SrGe(BO3)2 (R-3, rhombohedral) by r2SCAN → net spin moment 0.0 μB/atom
SrThF6 (P-6m2) by PBE0 → net spin moment 0.0 μB/atom
intermetallic HfAuAl (F-43m, cubic), compare: structure by BEEF-vdW against the same structure → ΔE(BEEF-vdW) vs. the trial's reported lower-lying structure 93 meV per atom
radium dibromide (Pnma, orthorhombic) by PBE → average volume per atom 38 Å³ per atom
NaLuSe2 (sodium lutetium selenide) (P-3m1, trigonal) by HSE06 → computed Eg 2.7 eV
MnCrGeO6 (Pnc2, orthorhombic) by r2SCAN+U → average volume per atom 9 Å³ per atom
K2Ni2(TeO3)3 (R3m, rhombohedral) by r2SCAN+U → net spin moment 0.0 μB/atom
intermetallic WNi2Ir (Pmmn, orthorhombic) by r2SCAN → density 16.18 g/cm3, energy of cohesion 6.25 eV/atom, D(EF) 0.75 per eV per atom
CuFe2TiO6 (P1) by r2SCAN+U → largest atomic magnetic moment 3.92 μ_B, μ_0M_s 1.02 T, min(E_non-FM) − EFM 3.4 meV per magnetic atom
MgAl2Se4 (magnesium aluminum selenide) (I-4, tetragonal) by PBE → computed Eg 2.6 eV
Ca9FeO10 (calcium iron oxide) (R-3m, rhombohedral), double counting: following, kelvin: 600 by PBEsol+DMFT at 600 K → magnetic-ion character at the poorer band edge in DMFT, set to 0 if gapless or if a wide band determines the gap 4 %
HgAu2S2 (P212121) by r2SCAN+rVV10 → average volume per atom 23 Å³ per atom